Calculated properties

Within PBE, a (001) film of W2Mo5 (slab thickness ca. 10 Å, Miller indices {411} in the underlying cubic lattice, Nb substitution at the outermost Mo positions) is found to have a density of states within about 0.2 eV of the Fermi energy of 0.856 states/eV per atom.
Within PBEsol, the (100) surface of orthorhombic PdSe2 (film thickness 6.3 Å) is found to have a density of states within about 0.2 eV of the Fermi energy of 0.300 states/eV per atom.
Within PBEsol, the (110) surface of Zr2CO in P4/mmm (6.9 Å film) is found to have a density of states within about 0.2 eV of the Fermi energy of 0.386 states/eV per atom.
Within rSCAN, face-centered cubic Au is found to have a density of states within about 0.2 eV of the Fermi energy of 0.270 states/eV per atom and a mean Fermi velocity ⟨v_F⟩ of 14.30 10⁵ m/s.
The (100) surface of Li3Mg2 in C2/m (21.6 Å film) was studied in PBE, where its density of states within about 0.2 eV of the Fermi energy equals 0.499 states/eV per atom.
Within r2SCAN+D4, a (111) film of Al (about 12 Å thick, with antimony in place of the outermost aluminum) (remark: doubtful: the k-mesh, or the interpolation on it, may be too coarse) is found to have a density of states within about 0.2 eV of the Fermi energy of 0.378 states/eV per atom.
The (100) surface of TaNbN in #129 (film thickness 4.7 Å) was studied in PBEsol, where its density of states within about 0.2 eV of the Fermi energy equals 0.808 states/eV per atom.
Within WC, a (001) film of PdAu (thickness ≈ 12 Å, indexed as {111} in the underlying cubic cell) (remark: doubtful) is found to have a density of states within about 0.2 eV of the Fermi energy of 0.798 states/eV per atom.
Within PBE, the (110) surface of PtCuO2 in #53 (film thickness 6.6 Å) is found to have a density of states within about 0.2 eV of the Fermi energy of 0.719 states/eV per atom.
The (11-20) surface of Ba2N in #166 (film thickness 5.9 Å) was studied in r²SCAN, where its density of states within about 0.2 eV of the Fermi energy equals 0.607 states/eV per atom.
The (010) surface of orthorhombic PtSi (film thickness 3.6 Å) was studied in PBE, where its density of states within about 0.2 eV of the Fermi energy equals 0.598 states/eV per atom.
Within LDA, CaMnZn2 in P4/nmm is found to have a density of states within about 0.2 eV of the Fermi energy of 0.747 states/eV per atom, a spin polarization near the Fermi level of -49.42 % and a largest atomic spin magnetic moment of 3.038 μB.
Within r²SCAN, a (001) film of Mg2Ag (about 10 Å thick, with cadmium in place of the outermost magnesium) (remark: doubtful) is found to have a density of states within about 0.2 eV of the Fermi energy of 0.326 states/eV per atom.
The (010) surface of WMoGeSi3 in #38 (film thickness 6.8 Å) was studied in LDA, where its density of states within about 0.2 eV of the Fermi energy equals 0.749 states/eV per atom.
Within r²SCAN, the (10-10) surface of NiCuSb2 in #164 (film thickness 10.5 Å) is found to have a density of states within about 0.2 eV of the Fermi energy of 0.442 states/eV per atom.
Within optB86b-vdW, a (001) film of MoPt (film thickness ca. 10 Å, Miller–Bravais indices {10-10} in the hexagonal parent, Ir substitution at the outermost Pt positions) is found to have a density of states within about 0.2 eV of the Fermi energy of 0.811 states/eV per atom.
ScH2Cl in #191 was studied in PBE, where its density of states within about 0.2 eV of the Fermi energy equals 0.081 states/eV per atom.
Within PBEsol, the (11-20) surface of NbCrAlC in #187 (film thickness 7.4 Å) (remark: doubtful) is found to have a density of states within about 0.2 eV of the Fermi energy of 0.707 states/eV per atom, a spin polarization near the Fermi level of 2.24 % and a largest atomic spin magnetic moment of 1.565 μB.
A (0001) film of Ag (about 7 Å thick, with copper in place of the outermost silver) was studied in PBE, where its density of states within about 0.2 eV of the Fermi energy equals 0.359 states/eV per atom.
Within PBEsol, the (110) surface of Ru2CoNi in Pmmm (4.2 Å film) is found to have a density of states within about 0.2 eV of the Fermi energy of 1.301 states/eV per atom, a spin polarization near the Fermi level of -7.93 % and a largest atomic spin magnetic moment of 1.022 μB.
Within LDA, TiCoSi in #189 is found to have a density of states within about 0.2 eV of the Fermi energy of 0.767 states/eV per atom.
The (110) surface of LiMg2Ga in #225 (film thickness 9.2 Å) was studied in LDA (remark: doubtful), where its density of states within about 0.2 eV of the Fermi energy equals 0.306 states/eV per atom.
Within r²SCAN, the (100) surface of FeB-type HfSi (film thickness 3.4 Å) is found to have a density of states within about 0.2 eV of the Fermi energy of 0.798 states/eV per atom.
Within r2SCAN+SOC, the (001) surface of Ni3In2Bi2 in #12 (film thickness 10.5 Å) is found to have a density of states within about 0.2 eV of the Fermi energy of 0.485 states/eV per atom.
Within LDA, the (001) surface of Ni3Zn2Sn2 in #12 (film thickness 14.1 Å) is found to have a density of states within about 0.2 eV of the Fermi energy of 0.462 states/eV per atom.
TiWO4 in #119 was studied in r²SCAN, where its density of states within about 0.2 eV of the Fermi energy equals 0.306 states/eV per atom.
The (10-10) surface of ordered Hf0.5Ti0.5C in #166 (film thickness 5.5 Å) was studied in PBEsol, where its density of states within about 0.2 eV of the Fermi energy equals 0.655 states/eV per atom.
The (001) surface of FeB-type MnB (film thickness 4.1 Å) was studied in PBE (remark: doubtful), where its density of states within about 0.2 eV of the Fermi energy equals 0.405 states/eV per atom, its spin polarization near the Fermi level equals 38.70 % and its largest atomic spin magnetic moment equals 3.081 μB.
Within PBEsol, the (001) surface of Co2NiCu2 in Immm (6.2 Å film) is found to have a density of states within about 0.2 eV of the Fermi energy of 1.482 states/eV per atom, a spin polarization near the Fermi level of -76.39 % and a largest atomic spin magnetic moment of 1.869 μB.
Within PW91, the (001) surface of PtNiSiGe in #4 (film thickness 14.1 Å) is found to have a density of states within about 0.2 eV of the Fermi energy of 0.347 states/eV per atom.
A (11-20) film of MoP (about 10 Å thick, with nitrogen in place of the outermost phosphorus) was studied in PBE, where its density of states within about 0.2 eV of the Fermi energy equals 0.744 states/eV per atom.
A (100) film of MnAlGe (about 10 Å thick, with sodium in place of the outermost manganese) was studied in PBE, where its density of states within about 0.2 eV of the Fermi energy equals 0.497 states/eV per atom, its spin polarization near the Fermi level equals -7.33 % and its largest atomic spin magnetic moment equals 2.356 μB.